Computed values

LiMgBN2 (I-4m2) (gap: own, wavelength: 589, thickness: 500) was studied in r2SCAN with independent particles and r2SCANh's gap, where absorption reaches 1 per μm (remark: by direct transitions alone, 1.05 eV above the indirect gap), where its photon energy at which absorption reaches 1 per μm equals 4.72 eV. Y2TeS2 (P-3m1) was studied in HSE06+D3, where its computed least direct gap equals 2.78 eV, its computed band gap with spin-orbit coupling equals 2.28 eV, its density equals 4.86 g/cm³ and its energy above competing phases equals 33 meV/atom. Within DD-RSH-CAM with spin-orbit coupling, wurtzite-stannite Cu2GeS4Zn is found to have a computed band gap of 2.3 eV. As measured, it has a band gap of 2.2 eV (orthorhombic). the strontium calcium oxide Sr3CaO4 (Cmmm, no. 65) was studied in Boltzmann equation in r2SCAN+rVV10, where its share of the lattice thermal conductivity that is tunnelling between modes at 300 K by the Boltzmann equation in r2SCAN equals 3.65 %, its ratio of the best direction's lattice thermal conductivity to the worst's at 300 K by the Boltzmann equation in r2SCAN equals 1.16, its lattice thermal conductivity in its worst direction at 300 K by the Boltzmann equation in r2SCAN equals 7.38 W/(m K), its mean width of the phonons, as a share of their frequency, in r2SCAN with dispersion forces at 300 K equals 2.9 % and its mean lattice thermal conductivity in r2SCAN with dispersion forces at 300 K equals 8.07 W/(m K). FO3TbTi (P21/c, no. 14) was studied in r²SCAN (remark: 4f moments left out), where its magnetic moment equals 0.0 μB/atom. ZnInGeAs3 (Cm) was studied in r²SCAN, where its computed band gap equals 0.0 eV. Within r2SCAN+rVV10, the (101) surface of CsCOF3 (P21/c) is found to have a surface energy of 0.2 J/m2. Within r²SCAN, intermetallic PaCu4Al2 (I4/mmm, no. 139) is found to have a volume of 15 Å³/atom. intermetallic Hf2Zn3 (Cmcm, no. 63) was studied in r²SCAN, where its width of the hyperbolic range of photon energy equals 0.00 eV, its chroma C* equals 4, its lightness L* equals 72, its redness a* equals 3, its yellowness b* equals 2 and its least plasma energy over polarisations equals 2.37 eV. Within PBEsol, GaO4P (I-4, no. 82) is found to have a shear modulus of 19 GPa and a Young's modulus of 46 GPa. the aluminum tantalum selenide AlTa2Se6 (C2/m, no. 12) was studied in r2SCAN+rVV10, where its magnetic moment equals 0.0 μB/atom. the calcium titanium oxide CaTi4O9 (P4/n, no. 85) was studied in r2SCAN+rVV10, where its magnetic moment equals 0.0 μB/atom. Within HSE06, Ba4PtO6 (R-3c) is found to have a lattice thermal conductivity along a at 300 K by the Boltzmann equation in HSE06 of 2.43 W/(m K), a lattice thermal conductivity along b at 300 K by the Boltzmann equation in HSE06 of 2.43 W/(m K), a lattice thermal conductivity along c at 300 K by the Boltzmann equation in HSE06 of 2.91 W/(m K), a free path beyond which half of the heat is carried at 300 K by the Boltzmann equation in HSE06 of 16.2 nm, a mean lattice thermal conductivity with one isotope of each element at 300 K by the Boltzmann equation in HSE06 of 2.60 W/(m K) and a share of the heat-carrying phonons' scattering that is by four-phonon collisions at 300 K by the Boltzmann equation in HSE06 of 6.3 %. Within r²SCAN, Cl2HSc2 (C2/m, no. 12) (remark: the magnetic order is undecided) is found to have a largest atomic moment of 0.15 μB, a magnetisation of 0.08 T, a size of the spin polarisation at Fermi level of 68 % and a lead of parallel spins over the best other order of 0.0 meV per magnetic atom. Within HSE06, the magnesium cobalt manganese oxide MgCo2Mn2O8 (Imm2, no. 44) is found to have a computed least direct gap of 3.01 eV. perovskite O3ScY was studied in HSE06, where its computed least direct gap equals 6.33 eV and its computed band gap with spin-orbit coupling equals 6.33 eV. Experiment gives O3ScY (amorphous) a band gap of 6.0 eV (film). rock-salt GaTe (Fm-3m) was studied in linear response in r2SCAN, where its electron-phonon coupling λ in r2SCAN equals 0.74. the sodium barium oxide NaBa3O2 (P21/m, no. 11) was studied in isotropic Eliashberg theory in r2SCAN (remark: relaxed again into space group Cmcm), where its superconducting temperature by isotropic Eliashberg theory equals 0.0 K. BiZn2VO6 (P-1) (temperature: 600, bands: hse06, doping: 19) was studied in r2SCAN's bands fitted to HSE06's (with spin-orbit coupling), where its band gap of the bands used, in HSE06 with spin-orbit coupling, negative for an overlap equals 3.98 eV. MgZn2Se3 (Cc) (temperature: 300, mass of: Mg, mass: 65.4) was studied in Boltzmann equation in r2SCAN+rVV10, with Mg's mass set to 65.4, where its share of the heat-carrying phonons' scattering that is by four-phonon collisions at 300 K by the Boltzmann equation in r2SCAN, with one element's mass changed equals 15.1 %, its free path beyond which half of the heat is carried at 300 K by the Boltzmann equation in r2SCAN, with one element's mass changed equals 139.6 nm, its lattice thermal conductivity along a at 300 K by the Boltzmann equation in r2SCAN, with one element's mass changed equals 12.41 W/(m K), its lattice thermal conductivity along b at 300 K by the Boltzmann equation in r2SCAN, with one element's mass changed equals 11.51 W/(m K) and its lattice thermal conductivity along c at 300 K by the Boltzmann equation in r2SCAN, with one element's mass changed equals 12.37 W/(m K). Within r²SCAN, the zinc nickel fluoride ZnNiF6 (R-3, no. 148) is found to have a magnetic moment of 0.0 μB/atom. Ga2Mg2S4Se (P-3m1, no. 164) was studied in Boltzmann equation in r2SCAN+rVV10, where its share of the lattice thermal conductivity that is tunnelling between modes at 300 K by the Boltzmann equation in r2SCAN equals 1.75 %, its ratio of the best direction's lattice thermal conductivity to the worst's at 300 K by the Boltzmann equation in r2SCAN equals 9.05, its mean width of the phonons, as a share of their frequency, at 300 K by the Boltzmann equation in r2SCAN equals 1.51 % and its mean lattice thermal conductivity in r2SCAN (with dispersion forces for layers and chains) at 300 K equals 9.22 W/(m K). RhAs (Pnma) was studied in phonons alone in r2SCAN, at 300 K, where its mean free path of electrons at 300 K in r2SCAN, with any correction for spin-orbit coupling equals 4.4 nm and its phonon-limited resistivity at 300 K in r2SCAN, with any correction for spin-orbit coupling equals 54.42 μΩ cm. Within r2SCAN+DMFT at 600 K with a fixed double counting, paramagnetic, from the conductivity under 0.5 eV, intermetallic MgFeCo (Imma, no. 74) (double counting: fixed, bands: r2scan, kelvin: 600, wavelength: 5000) is found to have a plasma energy of the conductivity under 0.5 eV by DMFT of 4.67 eV. the sodium iron arsenide NaFe4As12 (Im-3, no. 204) was studied in r²SCAN, where its density equals 6.58 g/cm³, its energy above competing phases equals 14 meV/atom, its cohesive energy equals 3.34 eV/atom and its states at Fermi level equals 0.39 per eV per atom. Within TASK, rh-In2O3 is found to have a computed excess of the least direct gap over the band gap in TASK of 0.02 eV. Within Ziman's formula (on r2SCAN's electron-phonon coupling, with PBEsol's spin-orbit correction), the hafnium beryllium silicide HfBeSi (P63/mmc, no. 194) is found to have a rise of the phonon-limited resistivity with temperature at 300 K in r2SCAN, with any correction for spin-orbit coupling of 0.426 % per K. Cu2MgS2Se2Si (C2, no. 5) was studied in r2SCANh, where its static dielectric constant equals 8. Within r²SCAN, a (103)-oriented intermetallic MnNiAl2 surface (P4/mmm, no. 123) is found to have a work function of 4.4 eV. Within r2SCAN+rVV10, the (121) surface of Mg2GeS4 (Pnma) is found to have a surface energy of 0.7 J/m2. a (301)-oriented Ag4S5Te surface (I4/m, no. 87) was studied in r2SCAN+rVV10, where its surface energy equals 0.6 J/m2. La3Sc2Ga3O12 (Ia-3d) was studied in r²SCAN, where its computed least direct gap equals 3.94 eV.